r²SCAN with HSE06 band edges gives W on SiGe(110) (remark: this method failed a lab check: a barrier's change between two contacts on one III–V crystal; this method failed a lab check: a barrier's change between two nitrides or other such compounds on Si or Ge) a Schottky barrier Φn of 0.410 eV and a Schottky barrier Φp of 0.624 eV.
r²SCAN+rVV10 predicts that hexagonal WC (112̄0) covered by monoclinic Ta₂Se₃ (101̄), coincidence cell 3 has a work of separation per unit area of 1.25 J/m2, a closest atomic contact across the interface of 2.52 Å and a contact potential Vc of -0.167 eV.
DFT (r2SCAN) gives ZnS (001) covered by Er a γ_int of -3.79 J/m2.
r²SCAN+rVV10 predicts that P63/mmc GaS(0001) on Fm-3m Xe(100) has a work of separation per unit area of 0.134 J/m2, a closest atomic contact across the interface of 3.98 Å and an interface dipole (ID) of 0.0684 eV.
r²SCAN+rVV10 with HSE06 band edges predicts that Fm-3m CaO(100) on Cmc21 BaMgF4(010) has a barrier height for holes going from CaO to BaMgF₄ of 4.47 eV and a barrier height for electrons going from BaMgF₄ to CaO of 0.321 eV.
r²SCAN+rVV10 with HSE06 band edges gives Fm-3m Cu(111) on Pm-3m Mg3NF3(100) (remark: this method failed a lab check: a barrier's change between two metals on one substrate) a Schottky barrier Φn of 2.47 eV and a Schottky barrier Φp of 3.01 eV.
a fit to the RPA's screening (on r²SCAN's bands) gives Ba6SbP3 in I-42d a screening parameter μ of 1.13 Å⁻¹.
r²SCAN+rVV10 with HSE06 band edges predicts that a HfS₂/PtTeS heterobilayer has a barrier height for electrons going from PtTeS to HfS₂ of 0.386 eV.
r²SCAN+rVV10 gives trigonal Tm₂O₂S (011̄1) covered by monoclinic InTaO₄ (010) a work of separation per unit area of 1.41 J/m2, a closest atomic contact across the interface of 2.11 Å and an interface dipole (ID) of -0.0286 eV.
r²SCAN+rVV10 with HSE06 band edges predicts that orthorhombic perovskite GdGaO₃ (001) covered by cubic NbN (100) (remark: this method failed a lab check: a barrier's change between two metals on one substrate; 4f levels left out) has a Schottky barrier Φn of 1.53 eV and a Schottky barrier Φp of 4.29 eV.
r²SCAN+rVV10 predicts that Im-3m Mo(110) on R3m InGaZnO4(11-20) (remark: this method failed a lab check: work of separation) has a work of separation per unit area of 2.41 J/m2.
r²SCAN+rVV10 gives full-Heusler Co₂FeAl (110) covered by tetragonal TiAl₃ (001) a work of separation per unit area of 3.98 J/m2, a closest atomic contact across the interface of 2.39 Å and a contact potential Vc of -0.576 eV.
r²SCAN+rVV10 predicts that rhombohedral Al₂O₃ (011̄2) covered by rhombohedral TlBiTe₂ (0001), coincidence cell 3 has a work of separation per unit area of 0.376 J/m2, a closest atomic contact across the interface of 2.78 Å and an interface dipole (ID) of -0.608 eV.
r²SCAN+rVV10 predicts that cubic AlAs (110) covered by 2H delafossite AgAlO₂ (101̄0) has a work of separation per unit area of 0.947 J/m2, a closest atomic contact across the interface of 1.83 Å and an interface dipole (ID) of -0.898 eV.
r²SCAN+rVV10 gives PbFCl-type NdSF (001) covered by face-centered cubic Pt (100) (remark: this method failed a lab check: work of separation) a work of separation per unit area of 2.28 J/m2.
r²SCAN+rVV10 with HSE06 band edges predicts that rhombohedral MgCN₂ (011̄2) covered by orthorhombic Zr₃AlN (001) (remark: this method failed a lab check: a barrier's change between two metals on one substrate) has a Schottky barrier Φn of 1.52 eV and a Schottky barrier Φp of 3.50 eV.